Computed values

Task: estimate the r2SCAN+rVV10 result for the etch step (*Si)(*SiF)2SiF + H(g) → Si-H-Si, with the radical bridging the two atoms whose bond has parted (H• breaking the Si-Si chain bond) on Si(110) surface with each topmost Si atom bonded to one F atom (1.25 nm² cell) (remark: not checked against measurements).
Answer: reaction energy (from the separated reactants to the product) -0.44 eV

Task: estimate the rev-vdW-DF2 result for the dissociation of adsorbed Si3H8 into adsorbed SiH3SiH2SiH2 and adsorbed H on the Si-terminated (011) surface of MnP-type RhSi (b < a < c setting) precovered with 8.8 Cl per nm² (1.58 nm² cell) (remark: not checked against measurements).
Answer: reaction energy (each species adsorbed separately) -1.51 eV

Q: What does optB88-vdW//rev-vdW-DF2 give for the elementary step Ir(CH2CHCH2)(CO)3* + O* → Ir(CH2CHCH)(CO)3* + OH* on Ir(100) (remark: this method puts whole depositions too far uphill)?
A: The reaction energy (each species adsorbed separately) is -0.42 eV.

Task: estimate the rev-vdW-DF2 on r2SCAN+rVV10 geometries result for the reaction In-O + HBr → In-Br + H-O of one molecule with one In-O bond in amorphous InGaZnO4 (at one 2.19 Å bond picked for a low transition state, with the attacked In bonded to 6 O, and the leaving O to 1 Zn and 3 In at angles of 93°, 98° and 128° to the bond) (remark: the same calculation in r2SCAN+rVV10 missed its lab check on reaction energies; a learned potential made the glass; other bonds change too; the search is unsure in glasses with a metal; the molecule falls apart with no barrier; the attacked bond doesn't fully break).
Answer: reaction energy (from the free gas and the empty glass, negative if favourable) 0.34 eV